Compound & Symmetry & Case & Method & d$_{NN}$(N) at the dislocation core, q = +1 [Å] & Löwdin charge on N at the dislocation core in charge state +1 [e] & Lowest-energy site to core center distance (q = +1) [Å] & Excess Voronoi cell volume in the defect-free core at its preferred segregation site (charge state +1) [%] \\
\hline
SiC & P63mc & N on Si's site at the threading edge (a-type) dislocation, 4H polytype, Burgers vector 1/3⟨11-20⟩, line along [0001], glide plane (1-100), lowest core structure found, one defect per 10.1 Å of line & r2SCAN & 1.33 & 0.06 & 2.5 & 14.7 \\